Calculated properties

OFR2 run on WB2 (Cmmm) finished: electronic DOS in a window of about ±0.4 eV centered on the Fermi energy = 0.446 states/eV per atom